First-principles data

HSE06 predicts that Ga on Nb's site in ferroelectric LiNbO3 (R3c) (with the pure elements as reservoirs) (remark: a hybrid suits this metal reservoir poorly; not checked against measurements) has a ΔHf (EF = E_VBM + Eg/2) of 5.57 eV, a lowest-formation-energy charge state at midgap of -2 e, a formation energy in the +4 charge state with the Fermi level at the valence band maximum of 1.71 eV, a formation energy in the +3 charge state with the Fermi level at the valence band maximum of 2.57 eV, a formation energy in the +2 charge state with the Fermi level at the valence band maximum of 3.99 eV and a formation energy in the -2 charge state with the Fermi level at the valence band maximum of 10.80 eV.
rev-vdW-DF2 predicts that cyclo[CH2CH2CH2CH2CH2CH2] adsorbed on Ru(10-15) (remark: this method missed its lab check) has an adsorption energy (negative values indicate binding) of -0.83 eV and a formation energy ΔEf with respect to gaseous CH4 and H2 of 2.99 eV.
DD-PBE0 on HSE06 geometries gives the (Al_{Hf} + V_{O}) complex in monoclinic HfO2 (charge 0, spin 1/2, on the O site with 3 Hf at a mean 2.08 Å, about C1 symmetry, nucleus: Hf with 6 O at 2.03 to 2.25 Å, 3.41 Å from the atom with the most spin) (remark: hardly checked against measurements for such a metal; the orbital term is left out, and may be large; the isotropic part lacks core polarization) a ¹⁷⁷Hf isotropic hyperfine parameter a_iso of 117 MHz and a ¹⁷⁷Hf dipolar HFC A_dip (A∥ = A_iso + 2A_dip) of 9.97 MHz.
rev-vdW-DF2 predicts that an ordered monolayer of the phosphonic acid C18H39O3P (R-PO(OH)2 → RPO3H* + H*, R = octadecyl, H* on a surface anion) on bare α-Al2O3(0001) slab (remark: not checked against measurements; a small difference, which magnifies errors; at one density or more, protons moved, so the layer isn't quite the equation's product; at one density or more, includes a rearrangement of the surface) has an incremental reaction energy per added molecule (2.56 → 3.41 nm⁻², negative if exothermic) of -2.9 eV and an incremental reaction energy per added molecule (3.41 → 5.11 nm⁻², negative if exothermic) of -4.3 eV.
rev-vdW-DF2 predicts that adsorbed HCOOH on a molybdenum (110) surface already covered with 1.7 ethylbenzene molecules per square nanometer (1.75 nm² cell, PhEt: ethylbenzene) (remark: this method missed its lab check on clean surfaces; the search may have missed a lower arrangement of the layer; the clean surface's cell may differ in width) has an adsorption energy penalty vs. the clean surface (positive = weaker binding) of -0.02 eV.
HSE06-D3(BJ)//r²SCAN+rVV10 gives the reaction O-SiH2I* + NH2 → O-SiHI* + NH3 (hydrogen abstraction by a radical; following O-H* + SiH2I2 → O-SiH2I* + HI; the grafted Si is bonded to one O of the surface) on low-cristobalite SiO2(101) carrying 4.9 single (Q³) SiOH groups per 100 Å² (1.63 nm² cell) (remark: not checked against measurements) a reaction energy after byproduct desorption, relative to the separated reactants of -0.98 eV, a pre-desorption reaction energy E_rxn (vs. separated reactants) of -1.65 eV and a ΔE for desorption of the volatile product of 0.67 eV.
DD-RSH-CAM gives W_{Ge} in zinc blende Ge0.5Si0.5 (remark: spin-orbit coupling matters here, and is left out; less sure for a partly filled d or f shell) a charge-state transition level (−1/0) referenced to the VBM of 0.78 eV and a charge-state transition level (−1/0) under the CBM of 0.22 eV.
PBEsol predicts that the band of the bend of OH bonded to three Mg and Mo (the lower in wavenumber of 2 such; one mode per cell) at the reacting site after the step O-H* + MoO2Cl2 → O-MoO2Cl* + HCl on hydroxylated MgO(111), with 13.1 bridging OH per nm² (0.9 nm² cell) (remark: such values missed their lab check in r2SCAN+rVV10; the product may have lower forms) has a ν̃_harm of 768 cm^-1.
r²SCAN gives the coherent twin boundary on (111) in InAs (F-43m) (a rotation twin, under 2% compressive biaxial strain in the plane) a dilatation normal to the fault plane of 0.002 angstrom and a potential energy offset for electrons across the fault, cation-face side minus anion-face side of 0.005 eV.
r²SCAN-D4/SMD//B3LYP-D4 with 12 explicit outer waters predicts that the formation of dissolved [Zn(SO4)(H2O)5] from [Zn(H2O)6]²⁺ and SO4²⁻ in water with release of H2O (ligand, in any protonation state: sulfate) (remark: the same calculation in ωB97M-V/SMD missed its lab check; the method's mean absolute error on like measurements is 1.9 log units) has a lg K for complex formation at 25 °C of 4.4.
HSE06 on r²SCAN geometries predicts that an O atom (bonded to 3 In and 1 Ga at 1.85 to 2.24 Å) in amorphous form of InGaZnO4 (defect-free, quenched sample 6) (remark: such values missed their lab check; a learned potential made the glass) has a ¹⁷O quadrupolar coupling constant C_Q of -2.12 MHz.
PBE0-D3(BJ)/SMD//B3LYP-D4 with no outer waters predicts that the aqueous conversion of [WO(C4H4O5)(OH)2] (distorted octahedral, singlet, ligand bound by 1 alcohol O and 2 carboxyl O, protonated at carboxyl O) to [WO2(C4H5O5)(OH)(H2O)] (octahedral, singlet, ligand bound by 1 alcohol O and 1 carboxyl O, protonated at carboxyl O ×2) (balanced by liquid water; ligand, in any protonation state: L-malate) (remark: not checked against measurements) has a ΔG° at 25 °C of 14.4 kJ/mol.
PBEsol on r²SCAN geometries gives an interstitial H atom at the (11-20) PSF in AlN (P63mc) (with a shift of 1/2[1-101], charge +1) (remark: not checked against measurements) an E_seg at the most favorable fault site, negative for attraction to the fault of -0.777 eV.
PBE0-D3(BJ)/SMD//B3LYP-D4 gives the aqueous cleavage of the Si-O bond of Si(NH2)2(OH)-OSiH3 (a cluster model of silicon oxynitride) by water (3 further explicit waters, in pure water, an alternative to the lowest path found, associative path) (remark: this method missed its lab check) a Gibbs free energy of activation ΔG‡ at 25 °C for the greatest climb from the reactants or any previously reached minimum of 72.5 kJ/mol.
LDA gives α-PbO2-type TiO2 with 3 Zr for Ti in 8 formula units (one quasi-random cell, stress-free) (remark: the same calculation in r2SCAN+rVV10 missed its lab check; these methods wrongly put other TiO2 phases below rutile; the α-PbO2-type cell's phonons weren't tested) a ΔE_tot w.r.t. the rutile-type phase of -57.3 meV per formula unit.
rev-vdW-DF2 predicts that the formation of surface-bound ethylcyclopentadienyl and SiH from adsorbed cyclo[C(CH2CH3)(SiH)CHCHCHCH] on the Si termination of CoSi2(111) (remark: not checked against measurements) has a reaction energy relative to isolated adsorbed species, without coadsorbate interactions of -0.24 eV.